Calculated properties

crystal	space group	system	method	(+1/0) donor level above the valence band [eV]	(+1/0) donor level below the conduction band [eV]
HgZnS2	P-4m2	Al on Zn's site	r2SCAN with HSE06 band edges	1.53	0.01
zircon-type CaCrO4	-	H interstitial (H(i))	DD-RSH-CAM	2.27	3.29